HSE06 hybrid DFT run on Mg1 O6 Ti3, slab model of the (11-20) surface, ~8 Å thick, indexed on the ordered crystal's axes finished: computed energy band gap = 0.8 eV
DFT (PBEsol) run on CsCl-type TiRu, (110) slab, slab thickness = 10.8 Å finished: work function φ = 4.6 eV
r2SCAN+D3(BJ) run on orthorhombic Mo1 Nb1 S8 Ta1 Zr1 (Pmm2, no. 25) finished: ΔEf = -1.3 eV per atom
vdW-DF run on Sr2VInAl2S8 (P-42m) (remark: doubtful) finished: reciprocal of the direction-averaged inverse hole effective mass = 1.358 m₀
HSE06 hybrid DFT run on KMgAgS2 (P2/c), neutral Xe interstitial, 40-atom cell finished: computed largest energy gap near the Fermi level = 3.303 eV, computed E_LUMO − E_HOMO = 3.303 eV
DFT (PBEsol) run on tetragonal Au3 Ba2 Mg1 Zn4 (P-4m2, no. 115), neutral Ba interstitial, 30 atoms/cell finished: largest displacement magnitude among host-lattice atoms = 1.955 angstrom
r2SCAN+SOC run on La3ScZn4 (P4/mmm), Zr substituting for Sc, 1 in 4 finished: substitution energy E_sub = 0.2 eV
MACE-MPA-0 (machine-learned potential) run on Pd7Cu3 (C2/m), neutral O interstitial, 30-atom cell, Pd-rich finished: E_f = 0.9 eV
HSE06 hybrid DFT run on orthorhombic Ca1 In1 Zn1 (Pnma, no. 62), neutral In vacancy defect, 24 atoms/cell finished: D(E) averaged from about 0.4 eV below to about 0.4 eV above EF = 0.371 states/eV per atom
N12 run on orthorhombic Mo1 Ta1 W2 (Immm, no. 71) finished: D(E) averaged from about 0.4 eV below to about 0.4 eV above EF = 0.450 states/eV per atom
DFT (PBEsol) run on Mn3Cu4Ge2 (P-62m), (10-10) surface, 12.0 Å film finished: D(E) averaged from about 0.2 eV below to about 0.2 eV above EF = 0.492 states/eV per atom, spin polarization near the Fermi level = -7.73 %, largest on-site spin moment = 3.479 μ_B
DFT (PBEsol) run on tetragonal Al5 Ni1 Ti1 (P4/mmm, no. 123), Zn atom occupying a Ni lattice site, substituted fraction x = 1/4 finished: D(E) averaged from about 0.4 eV below to about 0.4 eV above EF = 0.514 states/eV per atom
WC run on rock-salt PbSe (Fm-3m), Ti substituting for Pb, 1 in 16 (remark: doubtful: the moment doesn't fit the electron count, so bands are partly filled on this k-mesh) finished: net spin magnetisation per cell = 1 μ_B, largest on-site spin moment = 1.190 μ_B
HSE06 hybrid DFT run on AlSiCN (P3m1), (11-20) surface, 7.7 Å film finished: computed energy band gap = 2.9 eV
HISS run on ThCd2 (P6/mmm), (11-20) surface, 5.0 Å film (remark: doubtful: it includes the strain energy of another functional's geometry) finished: surface formation energy = 1.0 J m⁻²
r2SCAN meta-GGA run on anatase (TiO₂), (110) slab, slab thickness = 5.3 Å finished: VBM depth below vacuum = 7.5 eV; vs experimental value: TiO2 (anatase, I41/amd): ionisation energy = 7.3 eV (valence band maximum relative to vacuum)
MS-PBEl run on Zr2Nb2Ru (R3m) (remark: doubtful: it includes the strain energy of another functional's geometry) finished: formation energy referenced to the R-3m phases of Zr₄Ru and Nb₄Ru = 78.81 meV atom⁻¹
r2SCAN meta-GGA run on triclinic Ba1 Ir4 La8 (P-1, no. 2), neutral La interstitial, 26 atoms/cell finished: largest displacement magnitude among host-lattice atoms = 1.454 angstrom
vdW-DF-cx run on D019 WIr₃ finished: D(E) averaged from about 0.4 eV below to about 0.4 eV above EF = 0.553 states/eV per atom
DFT (PBEsol) run on Sc3Rh2Al (P4/mmm) finished: V/N = 17 Å³/atom
r2SCAN meta-GGA run on trigonal Ge9 Pd25 (P-3, no. 147), Al atom occupying a Ge lattice site (8-fold site), substituted fraction x = 1/9 finished: D(E) averaged from about 0.4 eV below to about 0.4 eV above EF = 0.419 states/eV per atom
HSE06 hybrid DFT run on triclinic Au1 S2 Sb1 (P-1, no. 2), Hf atom occupying a Sb lattice site, substituted fraction x = 1/8 finished: computed largest energy gap near the Fermi level = 0.583 eV, computed E_LUMO − E_HOMO = 0.000 eV
r2SCAN meta-GGA run on Ta6WMo (I4/mmm), (100) surface, 6.9 Å film finished: mean distance to the closest neighbouring atom = 2.750 angstrom, film thickness (nucleus to nucleus) = 4.521 angstrom, separation of the closest pair of atoms = 2.727 angstrom
WC run on orthorhombic Ga1 N8 Sc6 Y1 (Pmm2, no. 25), neutral Y on the Sc site (site 5 of 6), 32 atoms/cell (remark: doubtful: the cells may differ in a second way, such as a distortion that only some of them made, so their differences needn't come from the stated change) finished: computed E_LUMO − E_HOMO = 0.148 eV
HSE06 hybrid DFT run on rhombohedral Pt1 Te1 Y2 (R3m, no. 160) finished: computed energy band gap = 0.0 eV
r2SCAN meta-GGA run on orthorhombic Co5 Nb1 Ru1 W1 (Pmm2, no. 25), neutral Co vacancy defect (site 2 of 5), 32-atom supercell, elemental reference states finished: E_f = 2.0 eV
HSE06 hybrid DFT run on T-YNbO₄, (001) slab, slab thickness = 8.2 Å finished: surface formation energy = 0.9 J m⁻²
rev-vdW-DF2 run on hexagonal Al1 Ir1 Ta1 (P-62m, no. 189), neutral Al on the Ta site, 27 atoms/cell finished: D(E) averaged from about 0.4 eV below to about 0.4 eV above EF = 0.434 states/eV per atom
DFT (PBEsol) run on trigonal As1 Ga2 In2 N3 (P3m1, no. 156), (11-20) slab, slab thickness = 8.9 Å finished: surface formation energy = 0.7 J m⁻²
HISS+SOC run on monoclinic Ca2 La1 O6 Sb1 (P2₁/c, no. 14), (001) slab, slab thickness = 12.3 Å (remark: doubtful: the cells may differ in a second way, such as a distortion that only some of them made, so their differences needn't come from the stated change) finished: computed energy band gap = 4.6 eV
DFT-LDA run on cubic Fe1 Ir3 (Pm-3m, no. 221) finished: D(E) averaged from about 0.4 eV below to about 0.4 eV above EF = 1.342 states/eV per atom, spin polarization near the Fermi level = 2.87 %, largest on-site spin moment = 0.757 μ_B
r2SCAN meta-GGA run on orthorhombic Ge1 Se2 (Fdd2, no. 43), Be atom occupying a Ge lattice site (site 2 of 2), substituted fraction x = 1/12 finished: computed largest energy gap near the Fermi level = 1.544 eV, computed E_LUMO − E_HOMO = 1.544 eV; vs experimental value: undoped Ge1 Se2 (amorphous): optical gap = 2.25 eV